Computed values

Ca2ZnGa in Fm-3m, No. 225 | DFT (r2SCAN) | absorptive part of the interband relative permittivity at 3 eV 6.9 | absorptive part of the interband relative permittivity at 5 eV 4.7
Pd2Pt2Cu3 in C2/m, No. 12 | DFT (r2SCAN) | absorptive part of the interband relative permittivity at 0.5 eV 116 | absorptive part of the interband relative permittivity at 0.75 eV 91 | absorptive part of the interband relative permittivity at 1 eV 58 | absorptive part of the interband relative permittivity at 1.25 eV 40 | absorptive part of the interband relative permittivity at 1.5 eV 30 | absorptive part of the interband relative permittivity at 2 eV 19